Within HSE06 on r2SCAN geometries, an O atom (bonded to 2 In and 2 Zn at 1.94 to 2.31 Å) in amorphous In-Ga-Zn oxide (In:Ga:Zn = 2:1:2) (defect-free, quenched sample 1) (remark: such values missed their lab check; a learned potential made the glass) is found to have a C_Q(¹⁷O) of -2.10 MHz.

Within PBEsol on HSE06 geometries, N on O's site next to interstitial H in bixbyite In2O3 in Ia-3 (charge +1, spin 1/2, about C1 symmetry, nucleus: In with 5 O at 2.15 to 2.23 Å and 1 N at 2.19 Å, 2.19 Å from the atom with the most spin) (remark: this charge is never the stable one; the sign means little, as η is near 1) is found to have an indium-115 quadrupole coupling constant eQV_zz/h of 119 MHz.

Within HSE06, polar orthorhombic (Pca2_1) ZrO2, Gd on 12.5% of cation sites, Ti on 6.25% of cation sites, compensating O vacancies on 3.12% of O sites (stress-free, Zr26Gd4Ti2O62 SQS supercell, one configuration) (remark: not checked against measurements; the polar phase is strongly distorted; 4f levels left out) is found to have a calculated band gap E_g (counting any defect levels) of 4.68 eV.

Within rev-vdW-DF2, ZnEt2 adsorbed on bare Rh(111) (coverage 1.01 per nm², reacted: split into ZnC2H5 (on Rh) and C2H5 (on Rh), 1 Zn-C bond opened) (remark: the same calculation in r2SCAN+rVV10 missed its lab check) is found to have a reactive adsorption energy from the gas (negative if exothermic) of -2.23 eV.

Within r2SCAN+rVV10, the reaction Co(CO)3(NO) → Co(CO)2(NO)* + CO on methylated amorphous SiO2 (a model of SiOCH), with 2.8 Si-CH3 and 1.4 OH per nm² (1.45 nm² cell) (remark: one patch of a glass that a learned potential made; the slab may have a lower form) is found to have a net Bader charge of the reacting O atom at the TS of -1.45 e, a net Bader charge of the reacting Co atom at the TS of 0.81 e and a net Bader charge of the reacting C atom at the TS of 1.11 e.

Within LAK ΔSCF on r2SCAN geometries, a Zn atom (with a share of the trapped electrons; neighbours O at 1.98, 2.06, 2.09 and 2.22 Å; nearest metal In at 2.55 Å; 2.3 Å from the defect) at an O vacancy holding one H (charge -1; as H on metal; the missing O was bonded to 2 In, 1 Ga and 1 Zn; nearest metals Ga at 2.0 Å, In at 2.2 Å, In at 2.2 Å, Zn at 2.3 Å and In at 3.4 Å) in amorphous In-Ga-Zn-O (In:Ga:Zn = 5:1:3) (remark: not checked against measurements; a learned potential made the glass; it may ionize in a larger cell; metals trap two of the electrons, and in HSE06 such forms are almost never as stable as charge +1; without the cell's charged background, about 0.2 eV higher per unit of positive charge) is found to have a Zn 2p XPS binding energy shift vs. the mean over Zn atoms in the defect-free film of -0.44 eV.

Within B2GP-PLYP-D3(BJ)//ωB97X-D3(BJ), gaseous ClCO (name: chloroformyl radical) is found to have an AIE of 8.30 eV.

the gas-phase ion-pair formation e⁻ + HfCl4(py) → HfCl4⁻ + pyridine⁺ + e⁻ (py: pyridine) was studied in B2GP-PLYP-D3(BJ)//ωB97X-D3(BJ) (remark: not checked against measurements), where its 0 K thermochemical threshold energy equals 9.17 eV.

A Si dangling bond (backed by three Si, a model of the Pb1 centre) with added SH near the interface of SiO2 on (001) silicon (at a depth of 0.7 Å in the Si from interface 2) was studied in HSE06 (remark: one site in one model; the site was built around H, so may be tight; a lower structure may be missing; not checked against measurements), where its passivation reaction energy (negative if exothermic) exchanging atoms with orthorhombic S8 and H2 molecules (Fermi level at mid-gap of Si) equals -1.34 eV and its defect passivation energy with H2S as the reactant and 1/2 H2 as the byproduct (Fermi energy at the center of the silicon bandgap, negative if exothermic) equals -0.91 eV.

Within r2SCAN + a Boltzmann size-effect model, hcp Ru (single-crystalline, (10-10) top surface, in-plane current with I ⟂ [-12-10], specularity parameter p = 0 at all surfaces) (remark: not checked against measurements) is found to have a square-wire resistivity at 295 K and 5 nm linewidth of 10.2 μΩ·cm, a square-wire resistivity at 295 K and 10 nm linewidth of 8.06 μΩ·cm and a square-wire resistivity at 295 K and 20 nm linewidth of 6.84 μΩ·cm.

Within LAK on r2SCAN geometries, an H atom (of a hydroxyl; nearest O at 0.989 and 1.83 Å; its O has Zn at 1.99 Å (which has 4 O), Zn at 2.13 Å (4 O), In at 2.29 Å (6 O)) at interstitial H (charge +1; as a hydroxyl; nearest metals Zn at 2.5 Å, Zn at 2.5 Å, In at 2.7 Å, In at 2.9 Å and Zn at 3.1 Å) in In-Zn-O in the amorphous phase (In:Zn at. ratio 1:2) (remark: such values missed their lab check, which had only other elements; a learned potential made the glass; includes a lasting rearrangement of the glass) is found to have a ²H C_Q of 0.222 MHz and a η_Q of 0.05.

monoclinic (P21/c) ZrO2 with Ca on 3.12% of the cation sites and compensating vacancies on 1.56% of the O sites (clamped to the polar phase's (111) plane at +3% biaxial strain, in its own lowest orientation, one quasi-random Zr31CaO63 cell) was studied in LDA (remark: not checked against measurements), where its mean static k value at fixed strain equals 20.7, its static permittivity normal to the film at fixed strain, with its long axis at about 55° to the film's normal, its twofold axis at about 55° to the film's normal and the normal within its obtuse angle equals 21.0, its average high-frequency dielectric constant ε_∞ equals 5.36, its lowest principal static dielectric constant at constant strain equals 17.2, its intermediate principal low-frequency dielectric constant at constant strain, ionic plus electronic equals 21.8 and its highest principal static relative permittivity at constant strain equals 23.0.

A Ga atom (bonded to 3 O; to 4 O without the defect; 2.42 Å from the defect) at an O vacancy holding one H (charge +1; as H on metal; the missing O was bonded to 2 Ga and 1 Zn; nearest metals Ga at 1.9 Å, Zn at 1.9 Å, Ga at 2.4 Å, Ga at 3.7 Å and Zn at 3.9 Å) in amorphous In-Ga-Zn-O (In:Ga:Zn = 1:3:2) was studied in LAK on r2SCAN geometries (remark: such values missed their lab check; a learned potential made the glass), where its C_Q (e²qQ/h) of ⁷¹Ga equals 60.1 MHz.

Within r2SCAN+rVV10, a parallel bilayer of ZrSe2 with its upper layer shifted 1/6 of the cell's long diagonal from AbC CaB stacking (sites lettered from the bottom, anions in capitals, AbC AbC is at 1/3) (remark: not checked against measurements) is found to have a total energy relative to the AbC AbC-stacked bilayer of 55.04 meV per unit cell and an interlayer distance between facing atomic planes of 3.442 Å.

Within HSE06 on r2SCAN geometries, an In atom (neighbours O at 2.05, 2.12, 2.19 and 2.24 Å; H at 1.89 and 1.94 Å; nearest metal Zn at 2.96 Å; 1.83 Å from the defect) at an O vacancy holding two H (charge +1; as two H on metals; the missing O was bonded to 1 In, 1 Ga and 2 Zn; nearest metals In at 1.8 Å, Zn at 2.2 Å, Zn at 2.2 Å, Ga at 2.3 Å and Zn at 3.5 Å) in amorphous In-Ga-Zn oxide (In:Ga:Zn = 2:1:1) (remark: a learned potential made the glass; the structure isn't a minimum in HSE06; this method's Ga and In couplings were 30 to 70% too small in two measured radicals; the isotropic part lacks core polarization; this form is never the stable one in HSE06) is found to have an a_iso(¹¹⁵In) of -511 MHz, a principal ¹¹⁵In hyperfine coupling constant of least magnitude of -485 MHz, an intermediate-magnitude principal value of the ¹¹⁵In hyperfine tensor of -522 MHz and a principal value of A(¹¹⁵In) with the largest magnitude of -527 MHz.

The reaction Si-O + NH3 → Si-NH2 + H-O of one molecule with one Si-O bond in amorphous silicon oxycarbide with 9% C and no H (modelled as Si42C10O64) (at one 1.66 Å bond picked as typical, with the attacked Si bonded to 3 O and 1 C, and the leaving O to 2 Si at an angle of 129° to the bond) was studied in PBE0-D3(BJ) on r2SCAN+rVV10 geometries (remark: barely checked against measurements; the glass is a bond-switching model; other bonds change too; probably about 0.2 eV too low, to judge by coupled cluster on molecules; includes the molecule's move from another atom, where it may react more easily), where its E_a (from the molecule's lowest state next to the bond) equals 1.98 eV.

Within PBE0-D3(BJ)//ωB97X-D3(BJ), the unimolecular decomposition of SnH2(OH)2(g) to SnH(OH)2(g) and H(g) (remark: not checked against measurements) is found to have a bond dissociation energy D_0 of 2.94 eV.

Within r2SCAN, an O atom (bonded to 1 In, 1 Ga and 2 Zn; 3.12 Å from the defect) at interstitial H (charge -1; as H on metal; nearest metals Zn at 1.6 Å, Zn at 1.8 Å, Ga at 2.8 Å, Ga at 3.0 Å and In at 3.1 Å) in amorphous InGaZnO4 (cooled at 3 K/ps) (remark: such values missed their lab check; a learned potential made the glass; usually not the lowest form at this charge) is found to have a C_Q(¹⁷O) of -3.53 MHz and a η_Q of 0.48.

Within RPBE//rev-vdW-DF2, Al(CH3)Br(ads) → Al(CH3)(ads) + Br(ads) on Al-terminated Al3Ti(110) is found to have an E_a from the adsorbed reactant of 0.13 eV.

Pca2₁ Hf0.5Zr0.5O2 with 6.25% Mg on cation sites, compensated by vacancies on 3.12% of O sites (biaxially strained (+2%) (001) film, one Hf15Zr15Mg2O62 special quasi-random supercell, monodomain state, direction 1 the long axis and direction 3 the polar axis, with P measured from fluorite) was studied in PBEsol (remark: not checked against measurements), where its stiffness matrix element C11 equals 259 GPa, its stiffness matrix element C22 equals 337 GPa, its stiffness matrix element C33 equals 344 GPa, its stiffness matrix element C23 equals 109 GPa, its stiffness matrix element C13 equals 81 GPa and its stiffness matrix element C12 equals 82 GPa.

gaseous ReCl5⁻ (quartet, anion of: rhenium pentachloride) was studied in ωB97X-D3(BJ), where its vibrational zero-point energy equals 0.163 eV, its harmonic wavenumber of the lowest-frequency vibration equals 59 1/cm and its maximum harmonic vibrational wavenumber equals 404 1/cm.

Within r2SCAN ΔSCF on r2SCAN+rVV10 geometries, a surface Ti atom (bonded to 8 Si, and to S of the adsorbate; level with the adsorbate-free surface's top heavy atom) beside intact adsorbed thiophene on clean (001) face of TiSi2 in the C54 structure (adsorbed at a surface density of 0.64 × 10¹⁴ per cm²) (remark: its lab check passed, but had no case like this; the thin slab distorts; the surface is metastable, as it has a lower form) is found to have a ΔE_B(Ti 2p3/2) relative to the substrate line of 0.52 eV, an initial-state term of ΔE_B(Ti 2p3/2) relative to the substrate line of 0.85 eV and a ΔBE_final(Ti 2p3/2) vs. substrate peak of -0.33 eV.

[Ni(C2H3N3)2(H2O)4]²⁺ in aqueous solution (octahedral, triplet, ligand bound by 2 ring N, protonated at ring N ×2; ligand, in any protonation state: 1,2,4-triazole) was studied in ωB97M-V/SMD//B3LYP-D4 with 12 explicit outer waters, where its total intrinsic atomic orbital (IAO) charge on the outer waters equals 0.49 e.

Within a mean-field microkinetic model on r2SCAN+rVV10//rev-vdW-DF2 (worse than guessing on published processes), thermal ALD of NiSi on Ni/Si-terminated NiSi(111) from Ni(iPr-amd)2, then SiH2Cl2 (doses: 10 Pa for 2 s then 100 Pa for 10 s, with 5 s purges, iPr-amd: N,N'-diisopropylacetamidinate) (remark: this model missed its lab check; growth from the precursor alone may be false; the precursor already loosens a ligand as it lands; the model has no sink for the precursor's carbon, so any that stays limits growth; some by-products' volatility is assumed; no growth of NiSi, with solid C favoured; that may be false, as this functional puts deposition too far uphill; not yet steady) is found to have a net Ni gain per ALD cycle at a substrate temperature of 400 °C of 0.00 atoms/nm² and a net Si gain per ALD cycle at a substrate temperature of 400 °C of 0.028 atoms/nm².

a 6-atom Ru cluster on bare RuAl(110) (lowest form found, unreacted with the surface) was studied in PBEsol (remark: the same calculation in r2SCAN+rVV10 missed its lab check; a larger cell may hold a lower, longer shape), where its cluster binding energy per atom vs. separated adatoms on the surface (positive = bound) equals 0.52 eV, its detachment energy of one atom to an isolated adatom equals 0.82 eV, its energy per metal atom referenced to the bulk phase of the metal equals 1.13 eV, its E_bind per atom, free-atom reference (positive = stable) equals 6.64 eV, its energy to split into supported clusters of 4 and 2 atoms equals 1.03 eV and its energy to split into supported clusters of 3 and 3 atoms equals 1.58 eV.

SnCu4Mg in F-43m, cubic (r2SCAN-optimized geometry) was studied in r2SCAN, where its v_F (Fermi-surface average) equals 8.61 ×10⁵ m/s.

The band of the wag of NH2 bonded to Al and Hf (mixed with the twist of NH2 bonded to Al and Hf; one mode per cell) at the reacting site after the step N-H* + Hf(NMe2)4 → N-Hf(NMe2)3* + HNMe2 on AlN(10-10), with one NH2 on each top Al and one H on each top N (0.9 nm² cell) was studied in r2SCAN+rVV10 (remark: noisy force constants; the product may have lower forms), where its harmonic frequency equals 843 1/cm and its harmonic wavenumber after deuteration (H → D) equals 622 1/cm.

Within scalar-relativistic r2SCAN, a two-atom system of uncharged S and Pt in free space (lowest-lying state found, measured from the free-atom dissociation limit) (remark: not checked against measurements) is found to have an E_int at R = 0.3 Å of 7316.4 eV, an E_int at R = 0.35 Å of 4910.1 eV, an E_int at R = 0.4 Å of 3405.0 eV, an E_int at R = 0.45 Å of 2407.4 eV, an E_int at R = 0.5 Å of 1736.2 eV and an E_int at R = 0.6 Å of 962.5 eV.

H-covered InP(110) at a coverage of 10.9 H atoms/nm², starting from the clean surface (surface unit cell of 1.47 nm²) was studied in r2SCAN+rVV10 (remark: a rebuilt layer, which a real surface needn't reach; from a provisional projection), where its mean ICOHP in the starting surface of the indium–phosphorus back bonds that remain intact, surface In subsequently bonded to 1 added H equals -4.89 eV and its final-state average ICOHP of the unbroken back bonds to P of surface In atoms having 1 added H neighbours equals -4.23 eV.

Mo substituted at the Ta position in non-crystalline Ta50N32O18 (site average) was studied in RPBE on r2SCAN geometries (remark: not checked against measurements; a learned potential made the glass; some hops differ from the host atom's; sites were chosen for an easy hop of the host's atom), where its energy gained on bringing a Ta vacancy from far away to a neighbouring site equals -0.34 eV.

The reaction [C4H9S]* + MoOCl4 → Cl* + [C4H9S]MoOCl3* at a full inhibitor layer of butanethiol (bound by BuSH → C4H9S* + ½ H2; 5.6 per nm²), less one molecule per cell, on clean (100)-oriented TiN surface (cell footprint 1.78 nm², gas pressure set to 10 Pa) was studied in transition-state theory on r2SCAN+rVV10 (remark: not checked against measurements; from a constrained structure, not a true saddle; in the adsorbed product the ligand only bridges to the surface; other bonds change too; the adsorbed precursor is ionized, so this holds only at about one per cell; the product can fall back, so it assumes a further step that takes 1 s; the reference layer relaxed to a lower form; the top may be a constrained point on the way into the layer; with estimated vibrations), where its log10 of the net rate per site in s⁻¹ at 250 °C, ignoring competing reactions equals 1.3, its log10 of the net rate per site in s⁻¹ at 400 °C, ignoring competing reactions equals -2.2 and its log10 of the net rate per site in s⁻¹ at 550 °C, ignoring competing reactions equals -4.4.

CHC adlayer on the Mo(321) surface (1.11 nm² surface supercell) was studied in rev-vdW-DF2, where its E_form per adsorbate (mean, 0.9 nm⁻², reference states CH4(g), H2(g)) equals 1.12 eV, its E_form per adsorbate (mean, 2.7 nm⁻², reference states CH4(g), H2(g)) equals 0.98 eV, its E_form per adsorbate (mean, 3.6 nm⁻², reference states CH4(g), H2(g)) equals 1.02 eV, its E_form per adsorbate (mean, 4.5 nm⁻², reference states CH4(g), H2(g)) equals 1.03 eV, its E_form per adsorbate (mean, 5.4 nm⁻², reference states CH4(g), H2(g)) equals 1.06 eV and its E_form per adsorbate (mean, 7.2 nm⁻², reference states CH4(g), H2(g)) equals 1.49 eV.